First-principles data

acetylacetone (enol) adsorbed on hydroxylated monoclinic ZrO2(-111), with 2.3 terminal OH, 2.3 bridging OH and 2.3 H2O per nm², coverage 0.75 per nm², reacted: split into C5H7O2 (on Zr) and H (on O), 1 O-H bond opened by RPBE-D3//r2SCAN+rVV10 (remark: not checked against measurements; other products may be lower) => reactive adsorption energy from the gas (negative if exothermic) -1.08 eV
H3PO4 attack on a Zn(OH)(H2O)2-SeH cluster representing ZnSe with Zn–Se bond rupture in aqueous medium, 3 additional explicit waters, etchant concentration 1 mol/L, via initial coordination of the entering group to the metal by ωB97M-V/SMD//B3LYP-D4 (remark: this method missed its lab check; includes the metal's uptake of water; the metal may hold too few waters) => reactant-complex free energy at 25 °C, referenced to the free reactants -40.5 kJ mol⁻¹, G(TS1) − G(separated reactants) for Zn–O formation at 25 °C -23.8 kJ mol⁻¹, ΔG of the intermediate vs. separated reactants (bond intact, new ligand other than H2O on the metal, 25 °C) -53.5 kJ mol⁻¹, ΔG(isolated reactants → transition state 2) for cleavage of the Zn–Se bond at 25 °C -6.4 kJ mol⁻¹, Gibbs free energy of the product complex relative to the separated reactants at 25 °C -25.3 kJ mol⁻¹
hafnon (hafnium silicate), titanium atom occupying a hafnium lattice site next to an aluminum atom occupying a silicon lattice site, Q = +1, S = 1, ~C1 by HSE06 => spin population summed over all Al atoms -0.01 electrons, spin population summed over all Hf atoms -0.02 electrons, spin population summed over all O atoms 2.07 electrons, spin population summed over all Si atoms -0.01 electrons, spin population summed over all Ti atoms -0.04 electrons
gaseous NiH(dmamp), name: (1-dimethylamino-2-methyl-2-propoxo)hydridonickel by r2SCAN-D4//ωB97X-D3(BJ) (remark: not checked against measurements) => vertical IE 7.76 eV, adiabatic ionization energy (AIE) 7.49 eV, VEA 0.50 eV, adiabatic electron affinity Eea 0.77 eV, vertical detachment energy of the anion 1.03 eV
cubic BN (F-43m) with Be on 6.25% of the B sites (5.3×10²¹ cm⁻³), periodic array of neutral dopants, at the undoped r2SCAN lattice, no spin-orbit coupling by TASK on r2SCAN geometries (remark: not checked against measurements) => rigid-band Fermi energy measured downward from the valence band edge of the dopant-free host at matched hole density 0.521 eV, DOS at the Fermi level in the rigid-band approximation (undoped host, same hole density) 1.6e+22 per eV per cm³
1L TaOClBr (NbOI2 prototype) with alternating Cl and Br bridges and Cl-bridged metal dimers, in a form with the metals paired across the other halogen, from a polar start, on its own relaxed lattice by PBEsol (remark: not checked against measurements; it has no polar well) => energy relative to the polar phase 15.79 meV per 8-atom cell
alpha-quartz silica, vacant silicon site next to a sulfur atom occupying an oxygen lattice site, charge +1, spin 1/2, about C1 symmetry, nucleus: O with 1 S at 1.57 Å and 1 Si at 1.66 Å, 1.57 Å from the atom with the most spin by r2SCAN on HSE06 geometries (remark: this charge is never the stable one) => ¹⁷O nuclear quadrupole coupling e²Qq/h -8.77 MHz, net unpaired spin inside the atomic Voronoi polyhedron 0.062 electrons
an extra S atom in amorphous Ta36Si14N50, in one cell, at the most stable site, with nearby atoms Ta 2.42, Ta 2.44, Ta 2.47, Ta 2.51, N 2.72, N 2.75, Si 2.76 Å away by r²SCAN (remark: a most stable site has a host atom moved to another place, and a lower one may have been missed; a learned potential made the glass) => net Bader charge of the sulfur atom -1.05 e, S partial volume (approx.) 14.3 Å³, largest displacement of any host atom (here N) 2.61 Å
a-In–Ga–Zn–O with cation ratio In:Ga:Zn = 2:1:3, Zn atom (bonded to 4 O; 3.17 Å from the defect) at an O vacancy with one H 2.6 Å away (charge -1; as H on metal; the missing O was bonded to 3 In and 1 Zn; the metals nearest to the vacant site are In at 1.8 Å, Zn at 2.3 Å, In at 2.3 Å, In at 2.6 Å and Zn at 2.8 Å) by r²SCAN (remark: not checked against measurements; a learned potential made the glass; it may ionize in a larger cell; metals trap two of the electrons, and in HSE06 such forms are almost never as stable as charge +1; without the cell's charged background, about 0.2 eV higher per unit of positive charge; with the core hole its sign may differ) => Zn 1s binding energy shift without final-state effects, relative to the Zn average in the defect-free film 0.13 eV, Zn 1s BE shift (initial state only, same atom, defective minus pristine) 0.26 eV
α-Al2O3 in R-3c, La on Al's site next to a vacancy of O, net spin 1 μB at charge +1 and 0 μB at charge 0 by HSE06 (remark: such barriers missed their lab check, and real ones can be far lower) => classical electron-capture energy barrier from the crossing of the configuration-coordinate curves, initial charge +1 0.82 eV, Marcus-theory energy barrier to electron capture, initial charge +1 0.71 eV, classical hole-capture energy barrier from the crossing of the configuration-coordinate curves, initial charge 0 1.95 eV, non-radiative hole-capture barrier by Marcus theory, starting from charge state 0 1.88 eV
Al in Fm-3m, Cu migration by the vacancy mechanism, on Al's site, paired with a vacancy of Al by r²SCAN (remark: this method missed its lab check on differences between solutes) => Q with thermal equilibrium vacancies 1.38 eV, Q at fixed vacancy concentration 0.65 eV
Li/P co-substituted AlN in the layered hexagonal phase, kept flat, with cation-site fractions of 12.5% and 12.5%, respectively, stress-free, Al36Li6P6N48 SQS supercell, one configuration by r2SCAN+rVV10 (remark: not checked against measurements) => energy relative to the wurtzite phase 166.3 meV per formula unit
the aqueous cleavage of the Si-N bond of SiF3-N(SiH3)2 (a cluster model of silicon nitride) by H2O2 (keeping its O-O bond), 3 further explicit waters, etchant at 1 mol/L, associative path by r2SCAN-D4/SMD//B3LYP-D4 (remark: this method missed its lab check) => Gibbs free energy of the product complex relative to the separated reactants at 25 °C -7.5 kJ mol⁻¹
a-HfO2/a-InGaZnO4 stack, Zn atom (bonded to 4 O at 1.90 to 2.05 Å; 3.6 Å from the defect's centre; 1.2 Å into the amorphous HfO2 from the interface) at an O vacancy (charge 0; 2.4 Å into the amorphous InGaZnO4 from the interface) in a stack by HSE06 ΔSCF (remark: atoms' shifts narrowly missed their lab check; one small model of the interface; includes a wider rearrangement of the stack; atoms move off their sites; the band offset between the layers probably has the wrong sign) => EB − ⟨EB⟩ for Zn 2p (average taken inside the amorphous InGaZnO4 without the defect) -0.29 eV
α-gallium nitride, manganese atom occupying a gallium lattice site next to an indium atom occupying a gallium lattice site, charge 0, spin 2, about Cs symmetry, nucleus: In with 4 N at 2.10 to 2.14 Å, part of the defect, 3.18 Å from the atom with the most spin by HSE06 => NQCC of ¹¹⁵In -51.9 MHz, nuclear quadrupole coupling asymmetry η 0.89, net unpaired spin inside the atomic Voronoi polyhedron 0.003 electrons, s-orbital spin population in the atom's PAW sphere 0.003 electrons, atomic p spin population ρp (PAW sphere) 0.002 electrons
zinc-blende InP in F-43m, P on In's site next to Sn on In's site, charge +1, Cs symmetry, local vibrational mode: the 10th highest of 11, in a phonon gap by r²SCAN (remark: its lab check passed, but had no case like this) => harmonic wavenumber ν̃ 191 cm⁻¹